formula	case	method	remark	result
an N vacancy with added F near the interface of Si3N4 on the polar faces of GaN	6.0 Å into the GaN from interface 2, the N face, (000-1), of GaN against Si3N4	HISS	one site in one model; the same calculation in HSE06 missed its lab check	energy of the +2/0 transition level relative to the valence-band edge of GaN 3.06 eV
(V_O + H) near the interface of GaN(1-100) with overlying SiO2	0.7 Å deep in a-SiO2, measured from interface 1	TASK	one site in one model; one charge is only metastable; the passivant doesn't stay bonded at the defect; its depth differs with its charge; the same calculation in HSE06 missed its lab check	energy of the +2/+1 transition level relative to the valence-band edge of GaN -0.74 eV
interstitial O near the Al2O3/GaN(0001) interface	d = 2.9 Å into a-Al2O3 from interface 2 (GaN N face (000-1) / Al2O3), 2×Al + 1×O in the 0 state, 4×Al in the -2 state	HSE06	one site in one model; a metastable level; its depth differs with its charge; this method missed its lab check	energy of the 0/-1 transition level relative to the valence-band edge of GaN 1.27 eV; E_CBM(GaN) − ε(0/-1) 1.94 eV; E(0/-1) − E_V, with E_V of amorphous Al2O3 2.41 eV; trap level (0/-1) below E_C of a-Al2O3 3.03 eV; energy of the -1/-2 transition level relative to the valence-band edge of GaN 0.76 eV; E_CBM(GaN) − ε(-1/-2) 2.45 eV